Computed values

According to HSE06 hybrid DFT, the CsZn2HP2O8(010) surface (space group No. 64) (top layer a half layer of CsH, then O, from the bulk band edges) has an ionization energy of 6.73 eV.
At the HSE06 hybrid DFT level, a strontium-on-silver substitution in AgCuGa2Se4 (space group No. 82) shows a transition level above valence band (+1/0) of 1.30 eV and a transition level below conduction band (+1/0) of 0.01 eV.
At the r2SCAN meta-GGA level, a substitutionally disordered alloy of (La0.75Lu0.25)2O3 (space group No. 206) shows a mean nearest neighbour distances (La–O) of 2.43 Å and a mean nearest neighbour distances (Lu–O) of 2.28 Å.
At the r2SCAN meta-GGA level, the (110) surface of Nd3RuO7 (space group Amm2) (ending in half a plane of O over O and O, from the bulk band edges) (remark: 4f levels left out) shows an electron affinity of 4.61 eV.
According to r2SCAN with HSE06 band edges, F on S's site in Cu2HgSnS4 (space group I-42m) (in the growth that favours it most) (remark: further charges may be stable) has a formation energy with Fermi level in mid gap of 0.99 eV.
According to HSE06 hybrid DFT, a magnesium-on-neodymium substitution in NdEr3S6 (space group No. 11) (remark: 4f levels left out) has a transition level above valence band (+1/-1) of 0.54 eV and a transition level below conduction band (+1/-1) of 1.26 eV.
According to r2SCAN meta-GGA, the La2NiIrO6(11-3) surface (space group No. 14) (top layer O, then 3 O) has a moment within spheres of topmost atoms (Ni) of 1.49 μB.
At the r2SCAN+U level, a random alloy of BaNi0.25Co0.75O3 (space group P63/mmc) shows a volume of 13.3 Å³ per atom.
At the r2SCAN meta-GGA level, the Ca3Al2TiO8(001) surface (space group No. 4) (top layer Ca2O2, then 2 O, from the bulk band edges) shows an electron affinity of 1.18 eV.
According to r2SCAN with HSE06 band edges, Mg on Nd's site in Na5Nd4Si4O16F (space group I-4) (in the growth that favours it most) (remark: further charges may be stable) has a formation energy with Fermi level in mid gap of 0.58 eV.
At the r2SCAN+U level, a random alloy of LaV0.5Rh0.5O3 (space group P21/c) shows a mean nearest neighbour distances (V–O) of 2.01 Å and a mean nearest neighbour distances (Rh–O) of 2.06 Å.
According to r2SCAN+rVV10 with HSE06 band edges, interstitial Mg in Mg4Se3S (space group Pmn21) (in the growth that favours it most) (remark: further charges may be stable) has a formation energy with Fermi level in mid gap of 0.20 eV.
According to r2SCAN meta-GGA, a substitutionally disordered alloy of HfSiGe (space group No. 63) has a volume of 17.0 Å³ per atom.
According to r2SCAN meta-GGA, a substitutionally disordered alloy of LiNb0.125Ta0.875O3 (space group No. 161) has a volume of 10.5 Å³ per atom.
At the r2SCAN with HSE06 band edges level, Ge on B's site in BaBPO5 (space group P3221) (in the growth that favours it most) (remark: further charges may be stable) shows a formation energy with Fermi level in mid gap of 1.96 eV.
According to r2SCAN with HSE06 band edges, a neodymium-on-cadmium substitution in CdZnSi2P4 (space group No. 82) has a zero phonon line (hole capture at charge 0) of 1.85 eV, a relaxation energy (hole capture at charge 0) of 0.22 eV, a mean phonon energy (hole capture at charge 0) of 19 meV, a classical barrier to nonradiative capture (hole capture at charge 0) of 2.98 eV, an emission peak if radiative (hole capture at charge 0) of 1.63 eV and an emission width at 300 K (hole capture at charge 0) of 0.26 eV.
According to HSE06 hybrid DFT, P on Ge's site next to P on Si's site in zinc-blende SiGe (space group F-43m) (an ordered alloy) (remark: P_Ge–P_Si can rearrange into a lower defect; shallow levels aren't counted) has a lowest stable charge of 0 e.
At the HSE06 hybrid DFT level, the half-Heusler TiRhSb(100) surface (top layer TiSb, then Rh, from the bulk band edges) shows an electron affinity of 2.97 eV.
According to r2SCAN meta-GGA, a random alloy of Hf0.75Sn0.25O2 (space group P21/c) has a formation energy of -3.28 eV per atom.
According to r2SCAN with HSE06 band edges, an antimony-on-tin substitution in Ca2PtSnO6 (space group No. 14) (in the growth that favours it most) has a formation energy with Fermi level at valence band top (charge +1) of -1.17 eV and a formation energy with Fermi level at valence band top (charge -1) of 3.64 eV.
According to r2SCAN with HSE06 band edges, an oxygen-on-phosphorus substitution in Cu2P7 (space group No. 12) (site 8j at 0.12 0.34 0.17) (remark: further charges may be stable) has a unpaired electrons (charge 0) of 1 and a unpaired electrons (charge -1) of 0.00.
At the r2SCAN meta-GGA level, the MgAgAs-type TiPtGe(110) surface (top layer TiPtGe, then TiPtGe) shows a surface energy of 2.12 J/m².
At the r2SCAN+rVV10 level, a neutral vacant zinc site in ordered Cd0.75Zn0.25Se (space group No. 215) (Zn-rich) shows a formation energy of 3.82 eV.
According to HSE06 hybrid DFT, the ordered W0.5Mo0.5Se2(0001) surface (space group No. 164) (top layer Se, then Mo, Se, Se and W, from the bulk band edges) has an electron affinity of 3.89 eV.
According to HSE06 hybrid DFT, the (100) surface of orthorhombic Sr2Si (space group Pnma) (ending in Sr over Sr, from the bulk band edges) has an electron affinity of 1.51 eV.
At the r2SCAN meta-GGA level, the Y3In5(111) surface (space group No. 63) (top layer In, then In and Y) shows an outer atoms move out from slab middle (In) of -0.08 Å.
At the r2SCAN+rVV10 with HSE06 band edges level, a native lithium interstitial in LiTlS (space group No. 129) (in the growth that favours it most) shows a formation energy with Fermi level at valence band top (charge +1) of -0.12 eV, a formation energy with Fermi level at valence band top (charge 0) of 1.38 eV and a formation energy with Fermi level at valence band top (charge -1) of 3.13 eV.
According to HSE06 hybrid DFT, the (100) surface of BiSb3S6 (space group P21/m) (ending in Sb over 2 S, Sb and S, from the bulk band edges) has an ionization energy of 5.39 eV.
At the r2SCAN with HSE06 band edges level, a nitrogen-on-oxygen substitution in ScNbO4 (space group No. 30) (site 4c at 0.34 0.74 0.57) (remark: further charges may be stable) shows a zero phonon line (electron capture at charge 0) of 3.23 eV, a relaxation energy (electron capture at charge 0) of 1.06 eV, a mean phonon energy (electron capture at charge 0) of 62 meV, a lower bound on the Huang Rhys factor (electron capture at charge 0) of 17.1, a classical barrier to nonradiative capture (electron capture at charge 0) of 1.11 eV and an emission peak if radiative (electron capture at charge 0) of 2.17 eV.
According to r2SCAN with HSE06 band edges, a silicon-on-gallium substitution in AgGaGeS4 (space group No. 82) (in the growth that favours it most) has a formation energy with Fermi level at valence band top (charge +1) of -1.06 eV and a formation energy with Fermi level at valence band top (charge -1) of 3.44 eV.
At the r2SCAN with HSE06 band edges level, Sn on As's site in Ca3Ge2As4 (space group P21/c) (site 4e at 0.49 0.2 0.77, in the growth that favours it most) shows a formation energy with Fermi level in mid gap of 0.99 eV.
At the r2SCAN+U level, the (100) surface of RbMnP2O7 (space group P21/c) (ending in O over PO and 2 O) shows a surface energy of 0.76 J/m².